Formula, Symmetry, System, Functional, Remark, Result
Li₄SeO₅ (001) surface, "C2/c, #15", 7.8 Å thin film, DFT-HSE06, -, surface formation energy 0.61 J/m²
MoRh, P4/mmm, "(110) surface, 5.8 Å film", PET-OMat-S (machine-learned potential), -, surface formation energy 2.83 J/m²
NaFeAlH₆, "P312, #149", "neutral interstitial oxygen, 72-atom host supercell", WC, doubtful: the cell's symmetry or starting geometry may have kept it from a lower structure, maximum spin magnetic moment on a single atom 0.325 μ_B
In₂SnSe (110) surface, "I4̄2d, #122", 4.5 Å thin film, DFT-r2SCAN, -, theoretical minimum direct band gap 1.499 eV
Pd₅S₂, "P1̄, #2", "neutral palladium vacancy (4-fold site), 28-atom simulation cell, S-rich chemical potentials", r2SCAN+SOC, doubtful: it includes the strain energy of another functional's geometry, formation energy E_f 0.00 eV
kesterite Ag₂ZnGeSe₄, -, "substitutional chlorine on the selenium site, 1 out of 16", DFT-HSE06, -, "lattice constant a 6.015 Å; c-axis lattice parameter 11.24 Å; doped-site bond distance d_avg, averaged over the 4 nearest neighbours 2.721 Å; relative change in mean atomic volume 1.079 %"
RhPdAs (100) surface, "P4/nmm, #129", 3.9 Å thin film, DFT-HSE06, -, average DOS within approximately ±0.2 eV of the Fermi level 0.312 states/eV per atom
Cu₂HgSiSeTe₃ (010) surface, "Cm, #8", 12.8 Å thin film, DFT-r2SCAN, "doubtful: the cells may differ in a second way, such as a distortion that only some of them made, so their differences needn't come from the stated change", surface formation energy 0.45 J/m²
Y₂Pt₉Sb, "P4/mmm, #123", -, r2SCAN+SOC, -, average DOS within approximately ±0.4 eV of the Fermi level 0.482 states/eV per atom
TiSn₃NbS₁₀, "P3m1, #156", "neutral sulfur vacancy (site 1 of 10), supercell size: 45 atoms, reference: pure elements", DFT-r2SCAN, doubtful: it includes the strain energy of another functional's geometry, formation energy E_f 1.77 eV
SrNi2F6, P-31m, -, SevenNet-0 (machine-learned potential), -, K0 72 GPa
Nb₅Ru₃, "P4/mmm, #123", "neutral antisite niobium on the ruthenium sublattice (site 2 of 2), 32-atom simulation cell, Ru-rich chemical potentials", DFT-r2SCAN, -, formation energy E_f -0.25 eV
PdPtSb₂ (101̄0) surface, "P3̄m1, #164", 14.3 Å thin film, PET-OMat-S (machine-learned potential), -, surface formation energy 0.58 J/m²
CoCu₆, "R3̄m, #166", -, DFT-PBEsol, -, volume 11.2 A^3/atom
scheelite-type yttrium orthovanadate, "I4₁/a, #88", "substitutional bismuth on the yttrium site, 1 out of 4", optB88-vdW, doubtful: it includes the strain energy of another functional's geometry, ΔE_sub 7.02 eV
NbV4In, F-43m, "neutral V-on-Nb antisite, 24-atom cell, from the pure elements", PET-MAD-S 1.6 (machine-learned potential), -, formation energy E_f 0.31 eV